Simulation summary

V_O near the SiO2/Si3N4 interface (0.4 Å deep in the a-Si3N4 layer measured from interface 2, bonded to 2 Si) was studied in HSE06 (remark: one site in one model; a metastable level; the glass itself may hold the carrier; this method missed its lab check), where its (+1/0) charge transition level above the VBM of amorphous Si3N4 equals 0.07 eV, its CTL (+1/0) depth below the a-Si3N4 CBM equals 4.37 eV, its (+1/0) charge transition level above the VBM of amorphous SiO2 equals 2.40 eV and its CTL (+1/0) depth below the a-SiO2 CBM equals 5.07 eV.